[optB86b-vdW on r2SCAN geometries] MoN (space group Pnma, orthorhombic), vacancy-mediated Hf diffusion, on Mo's site, paired with a vacancy of Mo, axes b < c < a (remark: not checked against measurements; the perfect host can distort, which makes this less sure; a structure wasn't relaxed in its final electronic state; activation energies built on it missed their lab check): migration barrier (along [010]) = 3.18 eV, upper bound on the migration barrier (within the (100) plane) = 3.36 eV, upper bound on the migration barrier (in all three dimensions) = 3.38 eV, top of the highest hop in which the guest moves (above the lowest guest-vacancy pair) = 2.87 eV
[ωB97M-V/SMD//B3LYP-D4] the aqueous cleavage of the Ge-O bond of GeF3-OSi(OH)3 (a cluster model of a silicate of Ge) by HF with H3O⁺, 3 further explicit waters, etchant at 1 mol/L, its parts already together, associative path (remark: this method missed its lab check): electronic energy of the fourth transition state relative to the separated reactants (H transfer) = -97.3 kJ/mol, electronic energy of the fourth intermediate relative to the separated reactants (adduct) = -99.9 kJ/mol, electronic energy of the fifth transition state relative to the separated reactants (Ge-O breaks) = -76.7 kJ/mol, electronic energy of the product complex relative to the separated reactants = -89.5 kJ/mol
[r²SCAN] YAG (Y3Al5O12) (space group Ia-3d), K on Y's site: unpaired electrons (charge -1) = 1, unpaired electrons (charge -2) = 0.0
[PBEsol on r2SCAN geometries] RhSi (space group Pnma), V on Rh's site (remark: not checked against measurements): solution energy (against bulk V and bulk Rh) = 1.58 eV
[r2SCAN+rVV10//rev-vdW-DF2] HI on the (0001) surface of ruthenium precovered with 6.9 CH3 species per nm², 1.02 nm² cell (remark: the same calculation in rev-vdW-DF2 missed its lab check on clean surfaces; an adsorbed state may be short-lived; it binds differently on the clean surface): change in adsorption energy from the clean surface (positive if weaker) = 0.64 eV
[PBEsol] clean monoclinic ZrO2(-111) surface, band of the symmetric N-C stretch of CH3 bonded to N (one mode per cell) at the reacting site after the step SiMe3(NMe2) → SiMe3* + NMe2*, 1.3 nm² cell (remark: not checked against measurements; the product may have lower forms; rough, from few k-points): infrared intensity (per cell, summed over both in-plane directions) = 29 km/mol
[HSE06-D3(BJ)//r2SCAN+rVV10] fluorinated m-ZrO2(-111), F areal density 18.0 × 10¹⁴ cm⁻², reaction Zr* + 4 F* + Hacac(g) → Zr vacancy + ZrF3(acac)(g) + HF(g) at a top Zr atom (originally bonded to 6 F; already out on the surface, 6.4 Å from its lattice site), in a rebuilt form of the surface, 1.33 nm² cell (remark: r2SCAN+rVV10 missed its lab check on which materials etch; the surface has many rebuilt forms, and lower ones may exist; the surface is metastable, as it has a lower form): overall reaction energy per atom removed = 2.23 eV
[HSE06 on r2SCAN geometries] a-In-Zn-O (cation ratio In:Zn = 5:1), In atom (bonded to 5 O and 1 H; to 5 O without the defect; 1.98 Å from the defect) at an O vacancy with one H 4.1 Å away (charge +1; as H on metal; the missing O was bonded to 4 In; the metals nearest to the vacant site are In at 2.2 Å, In at 2.3 Å, In at 2.5 Å, In at 2.7 Å and Zn at 2.9 Å) (remark: such values missed their lab check, which had only other elements; a learned potential made the glass; the sign means little, as η is near 1): quadrupole coupling C_Q of ¹¹⁵In = 240 MHz
[r2SCAN+rVV10] borophosphosilicate glass with a 3:2:14 molar ratio of boron to phosphorus to silicon (model composition Si28B6P4O75), reaction Si-O + CH3OH → Si-OCH3 + H-O of one molecule with one Si-O bond, at one 1.64 Å bond picked for a low product, with the attacked Si bonded to 4 O, and the leaving O to 1 P and 1 Si at an angle of 137° to the bond (remark: not checked against measurements; the glass is a bond-switching model): energy of the molecule beside the bond before it reacts (relative to the free gas and the empty glass) = -0.65 eV
[B3LYP-D4/C-PCM] aqueous ScCl2(H2O)-OSc(OH)2(H2O) + HCl reaction (Sc–O cleavage, Sc2O3 cluster model), 3 further explicit waters, etchant at 1 mol/L, its parts already together, a path on which the metal first binds the new group (remark: this method missed its lab check; the metal has fewer neighbors than in many solids, so may react far more easily than its film; the metal may hold too few waters; ωB97M-V's barriers on metals are below measured ones; forms with a further bridge, which can be much lower, were left out): Gibbs energy rise at 25 °C (between the two points that set ωB97M-V's barrier) = 56.6 kJ/mol
[HSE06] 4H-SiC, complex formed by a F dopant on a C site and a Sc dopant on a Si site (F_C–Sc_Si), 4H polytype, charge -1, spin 1/2, on the hexagonal site of Si and the quasi-cubic site of C, about Cs symmetry, nucleus: Sc with 1 F at 2.02 Å and 3 C at 2.13 to 2.17 Å, part of the defect and with the most spin (remark: transition-metal guests' couplings missed their lab check): isotropic ⁴⁵Sc hyperfine coupling a = 18.5 MHz, axial ⁴⁵Sc hyperfine coupling b (A∥ = a + 2b) = 24.2 MHz
[PBEsol] hydroxylated α-cristobalite SiO2(101) (single silanols, 4.9 OH/nm²), band of the symmetric Si-C stretch of CH3 bonded to Si (mixed with the Si-O stretch of O bonded to C and Si; motion of the slab's own bonds; one mode per cell) at the reacting site after the step O-H* + SiMe3(OMe) → O-SiMe2(OMe)* + CH4, 1.6 nm² cell (remark: not checked against measurements; the product may have lower forms; less sure, as it couples to atoms that were held): infrared intensity (per cell, field normal to the surface) = 2.0 km/mol
[r2SCAN+rVV10//rev-vdW-DF2] reaction Pt(CH2CHCH2)2* → Pt(CH2CHCH2)(CH2CHCH)* + H* on Si-terminated PtSi(011) (axes b < a < c) precovered with 5.7 Cl per nm², 1.58 nm² cell (remark: the same calculation in rev-vdW-DF2 missed its lab check on clean surfaces' barriers; the layer rearranges into a higher form than its reference, and a lower one may exist; the barrier may be too low, as DFT didn't follow the whole path): activation barrier from the adsorbed reactant = 1.03 eV, energy of the transition state relative to the gas-phase reactant = 0.20 eV, energy of the transition state less that on the clean surface, both relative to the gas = 3.65 eV
[r2SCAN+rVV10] bare Ge(111)-(2×2) surface with adatoms, reaction SiH2I2(g) → SiH2I* + I* (dissociative adsorption; SiH2I goes to the Ge rest atom and I to the Ge adatom) at an adatom and the nearest rest atom (bare Ge and bare Ge), 1.66 nm² cell: length of the new Si-Ge bond in the product = 2.38 Å, length of the new I-Ge bond in the product = 2.58 Å
[DD-RSH-CAM] rhombohedral BaTiO3, Cd dopant on a Ba site (Cd_Ba): distance from the Cd atom to its nearest neighbour, O (charge +4) = 2.29 Å, displacement of the Cd atom from the lattice site (charge +4) = 0.69 Å, distance from the Cd atom to its nearest neighbour, O (charge +2) = 2.32 Å, displacement of the Cd atom from the lattice site (charge +2) = 0.53 Å, distance from the Cd atom to its nearest neighbour, O (charge 0) = 2.29 Å, displacement of the Cd atom from the lattice site (charge 0) = 0.60 Å
[r²SCAN] Ti2AlC (space group P63/mmc), Pt on Ti's site (remark: not checked against measurements): solution energy (against bulk Pt and bulk Ti) = 1.75 eV